Calculated properties

HSE06 predicts that substitutional Mn on the Mo site (MnMo) in cubic perovskite MoBaO₃ (1 in every 8 substituted) has a net magnetic moment of the simulation cell (spin only) of 10.67 μB and a maximum site-projected spin moment of 4.531 μB.

r2SCAN+rVV10 gives substitutional In on the Mg site (InMg) in MnMg₂O₃ (No. 12) (1 in every 8 substituted) (remark: doubtful) a net magnetic moment of the simulation cell (spin only) of 0.026 μB and a maximum site-projected spin moment of 4.236 μB.

PBEsol gives a neutral vacant Ru site (VRu) in RuBa₂H₆ (No. 225) (36-atom supercell) a net magnetic moment of the simulation cell (spin only) of 2 μB and a maximum site-projected spin moment of 0.495 μB.

BLYP gives Br substituting for O in rutile TiO2 (P42/mnm) (12.5% Br) (remark: doubtful: the moment doesn't fit the electron count, so bands are partly filled on this k-mesh) a net magnetic moment of the simulation cell (spin only) of 0.811 μB and a maximum site-projected spin moment of 0.312 μB.

SCAN+rVV10 predicts that a neutral native P interstitial (Pᵢ) in K₂P₃ (No. 69) (30-atom supercell) has a net magnetic moment of the simulation cell (spin only) of 0.996 μB and a maximum site-projected spin moment of 0.121 μB.

HSE06 gives substitutional Ag on the Fe site (AgFe) (site 2 of 2) in β-iron disilicide (1 in every 8 substituted) (remark: doubtful) a net magnetic moment of the simulation cell (spin only) of 3 μB and a maximum site-projected spin moment of 1.288 μB.

r²SCAN gives a neutral Rh interstitial in CdRhF6 (R-3) (32-atom cell) a net magnetic moment of the simulation cell (spin only) of 0.967 μB and a maximum site-projected spin moment of 0.542 μB.

r²SCAN predicts that substitutional Mg on the Li site (MgLi) (site 1 of 2) in IrLi₃O₄ (No. 2) (1 in every 18 substituted) (remark: doubtful) has a net magnetic moment of the simulation cell (spin only) of 0.370 μB and a maximum site-projected spin moment of 0.883 μB.

HISS predicts that a neutral F vacancy (site 8 of 10) in CrZnSF5 (P1) (32-atom cell) has a net magnetic moment of the simulation cell (spin only) of 13 μB and a maximum site-projected spin moment of 2.604 μB.

r2SCAN+rVV10 predicts that a neutral native H interstitial (Hᵢ) in HPbSeBr (No. 12) (24-atom supercell) (remark: doubtful) has a net magnetic moment of the simulation cell (spin only) of 1 μB and a maximum site-projected spin moment of 0.330 μB.

PBEsol gives substitutional Ru on the Fe site (RuFe) in TaFeMg₂O₆ (No. 146) (1 in every 4 substituted) (remark: not the ground state) a net magnetic moment of the simulation cell (spin only) of 16 μB and a maximum site-projected spin moment of 3.775 μB.

PBEsol gives neutral vanadium on the In site in VInMg₂O₆ (No. 146) (40-atom supercell) a net magnetic moment of the simulation cell (spin only) of 1.999 μB and a maximum site-projected spin moment of 0.443 μB.

PBEsol predicts that a neutral vacant P site (VP) (next to 3 Al and 1 In) in AlIn₂PAs₂ (No. 156) (48-atom supercell) (remark: doubtful) has a net magnetic moment of the simulation cell (spin only) of 0.048 μB and a maximum site-projected spin moment of 0.003 μB.

LDA predicts that Ag substituting for Pd in Sc2Pd (Fd-3m) (1 in 8) (remark: doubtful) has a net magnetic moment of the simulation cell (spin only) of 0.018 μB and a maximum site-projected spin moment of 0.002 μB.

HISS predicts that neutral F in an interstitial position (Fᵢ) in ordered Hg₀.₅Zn₀.₅Se₀.₇₅Te₀.₂₅ (No. 115) (32-atom supercell) (remark: doubtful) has a net magnetic moment of the simulation cell (spin only) of 1 μB.

TM predicts that neutral Al on the Ga site (AlGa) in AlGaMnO₄ (No. 63) (28-atom supercell) (remark: not the ground state) has a net magnetic moment of the simulation cell (spin only) of 20 μB and a maximum site-projected spin moment of 4.515 μB.